Calculated properties

At the PBE level, Va_Hf[0] in a sheet of HfS2 (hafnium(IV) sulfide) (36 atoms/cell) shows an E_vac − EF of 6.62 eV.